{"compound": "Po2 Pt1", "space_group": "P-3m1", "method": "isotropic Eliashberg theory in PBEsol", "isotropic Eliashberg Tc [K]": 0.1}
{"compound": "Ac1 K1 S2", "space_group": "R-3m", "method": "r2SCAN+rVV10", "E_form [eV per atom]": -2.19}